TiMoSiGe (P3m1) (1 + 1 superlattice) was studied in PET-OMAD-S (machine-learned potential), where its K<sub>0</sub> equals 146 GPa.